Sc3RbCu2O6 (C2/m) by LDA+U (remark: doubtful: the cell and its end members may not have kept one structure) → enthalpy of mixing ΔH_mix from the R3̄m end members ScCuO₂ and ScRbO₂ 138.3 meV atom⁻¹